DFT results

At the r2SCAN+SOC level, the (110) surface plane of fluorite-type RaF$_2$ (9.0 Å film) shows a specific surface energy of 0.44 J/m^2.

According to PBEsol+SOC, the (001) surface plane of FePt$_2$ (space group No. 139) (11.3 Å film) has a magnetic moment of 1.21 μ_B/atom.

According to r2SCAN+SOC, the (110) surface plane of IrRh$_2$Pt (space group No. 123) (7.6 Å film) has a workfunction of 5.38 eV.

According to DFT-r2SCAN, BaCaCdAsBi (space group Cmc21) has a directionally averaged hole effective mass (harmonic mean) of 0.159 m0.